First-principles data

Q: What does r²SCAN+D3(BJ)-ATM give for Ga7BAs4Sb4 (space group Amm2)?
A: The formation energy is -0.2 eV per atom.

Q: What does PBEsol give for MnSi₂ (space group I4/mmm)?
A: The formation energy is -0.4 eV per atom.

Q: What does PBEsol give for GaGe2Sb (space group I-42d)?
A: The formation energy is 0.0 eV per atom.

Task: estimate the PET-MAD-S 1.6 (machine-learned potential) result for ZrTiZnGa (space group I-4m2).
Answer: formation energy -0.4 eV per atom

Q: What does PBEsol give for In₄Al₃GaN₂As₆ (space group Cm)?
A: The formation energy is -0.3 eV per atom.

Q: What does PBEsol give for trigonal BaSi₂ (space group P3̄m1)?
A: The formation energy is -0.4 eV per atom.
When BaSi2 (Pnma) is measured, the formation enthalpy is -36.6 kcal/mol (298 K).

Q: What does PBEsol give for YScIr (space group P-62m)?
A: The formation energy is -0.7 eV per atom.

Q: What does SevenNet-l3i5 (machine-learned potential) give for Ta₃NbCo₄P₄ (space group Pm)?
A: The formation energy is -0.9 eV per atom.

Task: estimate the PBEsol result for Zr₂NiGeSi (space group C2/m).
Answer: formation energy -1.0 eV per atom

Q: What does PET-MAD-S 1.6 (machine-learned potential) give for Ca₄Po₃Te (space group Pm3̄m)?
A: The formation energy is -1.7 eV per atom.

Q: What does PET-OMat-S (machine-learned potential) give for AuCuSn3 (space group P-1)?
A: The formation energy is -0.1 eV per atom.

Task: estimate the PBEsol result for orthorhombic LaGaO3 (space group Pnma).
Answer: formation energy -2.8 eV per atom

Q: What does LDA give for HfZr₃Fe₄Cu₂ (space group P1) (remark: doubtful: it includes the strain energy of another functional's geometry)?
A: The formation energy is -0.1 eV per atom.

Q: What does PBEsol give for CoRhF₆ (space group R3̄)?
A: The formation energy is -1.6 eV per atom.

Task: estimate the SOGGA result for ZrIr₄Sn₆ (space group I4̄2m) (remark: doubtful: it includes the strain energy of another functional's geometry).
Answer: formation energy -0.3 eV per atom

Q: What does BEEF-vdW give for IrRh₅Pt₄ (space group P4/mmm)?
A: The formation energy is 0.0 eV per atom.

Task: estimate the r2SCAN result for TaNb₂W₆Al₃ (space group Immm).
Answer: formation energy 0.1 eV per atom

Task: estimate the MACE-MPA-0 (machine-learned potential) result for PuPt₂Si₂ (space group P4/nmm) (remark: not the ground state).
Answer: formation energy -0.9 eV per atom

Q: What does HSE06 give for W₂MoGe₃Si₃ (space group I4mm) (remark: doubtful: it includes the strain energy of another functional's geometry)?
A: The formation energy is -0.2 eV per atom.

Task: estimate the r²SCAN+D3(BJ) result for a 2D slab of W₂Mo₃Se₁₀ (space group Cm) (1 layer thick).
Answer: formation energy -0.6 eV per atom

Q: What does PBEsol give for ZrTi₂Ni₄Si₄ (space group Immm)?
A: The formation energy is -0.9 eV per atom.

Task: estimate the r2SCAN result for TbPtP (space group P6̄m2).
Answer: formation energy -1.5 eV per atom

Q: What does rev-vdW-DF2 give for CrRh8 (space group I4/mmm) (remark: doubtful: it includes the strain energy of another functional's geometry)?
A: The formation energy is -0.1 eV per atom.

Q: What does LDA give for MgCdSeTe (space group R3m) (remark: doubtful: it includes the strain energy of another functional's geometry)?
A: The formation energy is -0.7 eV per atom.

Q: What does r²SCAN+D3(BJ) give for Sc₈Se₆Te₃S₃ (space group P2/m)?
A: The formation energy is -1.8 eV per atom.

Q: What does r2SCAN give for Co₂Ni₃ (space group I4/mmm)?
A: The formation energy is 0.0 eV per atom.

Q: What does PET-OMAD-S (machine-learned potential) give for WMoPt₄ (space group P4/mmm)?
A: The formation energy is -0.3 eV per atom.

Task: estimate the PBEsol result for Ag3Al (space group R-3m).
Answer: formation energy -0.1 eV per atom

Q: What does MS-PBEl give for FeNi₂ (space group P6̄2m) (remark: doubtful: it includes the strain energy of another functional's geometry)?
A: The formation energy is 0.0 eV per atom.

Q: What does HSE06 give for Mg₃La₂Pd₂ (space group C2/m) (remark: doubtful: it includes the strain energy of another functional's geometry)?
A: The formation energy is -0.7 eV per atom.

Task: estimate the HSE06 result for K₂Cu₂SiC₃ (space group I4mm).
Answer: formation energy 0.5 eV per atom

Task: estimate the PET-OMat-S (machine-learned potential) result for Sc₂Ta₅VRu₈ (space group I4/mmm).
Answer: formation energy -0.4 eV per atom